According to LDA, orthorhombic Li2HgSiS2Se2 (space group Fmm2) has a lowest optical phonon at the zone centre (negative if imaginary) of 40.89 cm⁻¹. According to GGA-PBEsol, tetragonal Cd2Sn2STe3 (space group P4mm) (remark: doubtful) has an extinction coefficient at 589 nm of 3.511. According to r2SCAN+D3(BJ), tetragonal Au2AlBSe4 (space group I-4) (remark: doubtful) has a hole mass (harmonic mean over directions) of 0.709 m_e. At the HLE17 level, trigonal In2B4PSb5 (space group P3m1) (biaxially strained by -1.5% in the (0001) plane) shows a density of states within about 0.4 eV of the Fermi level of 0.312 states/eV per atom. At the r²SCAN level, InGa2AlAs4 (space group Pm) shows a volume of 24.2 Å³/atom. According to GGA-PBEsol, tetragonal Fe2Ni3Cu (space group P4/mmm) has an energy of formation of -0.03 eV/atom. At the r²SCAN level, SrAg6As2 (space group P4/mmm) (at 6 GPa) shows a lattice constant a of 4.142 Å, a lattice constant c of 9.849 Å, a density of 8.694 g/cm³, a mean distance to the nearest neighbour of 2.749 Å, a shortest distance from As to its first shell of neighbours of 2.608 Å and a longest distance from As to its first shell of neighbours of 2.652 Å. According to r²SCAN, orthorhombic CoNiSi2 (space group Pmc2_1) (remark: doubtful) has a lattice constant a of 3.117 Å. According to WC, orthorhombic Cu2SiTe3 (space group Imm2) (at 2 gigapascals) has a volume of 25.5 Å³/atom. According to GGA-PBEsol, orthorhombic BaCa2Sn (space group Cmcm) (remark: without LO-TO splitting) has a top optical phonon of 178 cm-1. At the GGA-PBEsol level, hexagonal In2SnO (space group P6_3/mmc) shows an energy of formation of -0.49 eV/atom. At the GGA-PBEsol level, tetragonal Hg3Sn2Se5 (space group I4/mmm) shows an energy of formation of -0.26 eV/atom. At the rev-vdW-DF2 level, orthorhombic SiSe2 (space group C222_1) shows a mean electron mass of 0.91 m_e. According to rVV10, orthorhombic CsRbSrH4 (space group Cmcm) (keeping the CsRbCaH4 lattice) has a calculated band gap of 2.67 eV. At the PET-OMat-S (machine-learned potential) level, cubic NbRu2In (space group Fm-3m) shows a longitudinal speed of sound in a polycrystal of 5.648 km/s, a transverse speed of sound in a polycrystal of 3.025 km/s and an elastic Debye temperature of 396.7 K. According to TASK, cubic Cs2KIrO6 (space group Fm-3m) has a calculated band gap of 0.90 eV. At the HSE12s level, orthorhombic MnFePtCo (space group Imm2) (remark: doubtful: it relaxed to a cell whose proportions differ from the given one's by over 8%) shows a calculated band gap of 0.00 eV. At the HSE12s level, rhombohedral CsNa2P (space group R3m) shows a calculated smallest direct gap of 0.634 eV. At the PET-OMat-S (machine-learned potential) level, LiCu3ZrTe4 (space group P-43m) (remark: without LO-TO splitting) shows a top optical phonon of 326 cm-1. At the MS2 level, orthorhombic ScIn2YN4 (space group Pmm2) (keeping the ScGa2YN4 lattice) shows a calculated smallest direct gap of 2.071 eV. At the GGA-PBEsol level, Ba2AuN (space group Cmcm) (+2% biaxial strain in the (001) plane) shows a volume of 26.5 Å³/atom. According to vdW-DF2, monoclinic BiBr3 (space group P2_1/c) (uniaxially strained by +0.5% along [010]) has a mean electron mass of 0.65 m_e. According to MGGAC, BiCrCl6 (space group C2) (on the lattice of BiCrBr6) has a net moment of 0.38 μB/atom. According to HSE12s, monoclinic Zr2CoNiSi2 (space group C2/m) (+1.5% uniaxial deformation along [100], cell otherwise fixed) has a density of states within about 0.2 eV of the Fermi level of 0.369 states/eV per atom, an energy relative to the unstrained cell of 3.441 meV/atom and a uniaxial stress, positive in tension of 4.960 GPa.